Simulation summary

formula & space group & system & theory & energy relative to the P3m1 order with 6% unlike pairs [meV/atom] \\
\hline
Mo$_{2}$Se$_{3}$Te & P3m1 & P3m1 order with 24% unlike pairs & PET-OMat-S+D3(BJ) (machine-learned potential) & -0.203 \\